DFT results

According to PBEsol, the (100) surface of TaMnPt2 (space group I4/mmm) (5.8 Å film) has an E_surf of 2.68 J m-2.
At the PET-OMAD-S+D3(BJ) (machine-learned potential) level, a (001)-oriented α-NaSbS2 surface (t_film = 8.5 Å) shows an E_surf of 0.52 J m-2.